DFT results

Mn₃Cu₂AuSn₂ in Pm, no. 6 by MACE-MPA-0 (machine-learned potential) (remark: doubtful: the cell and its end members may not have kept one structure) => energy of mixing from Mn3Cu3Sn2 and Mn3Au3Sn2 in the Amm2 structure -5.134 meV/atom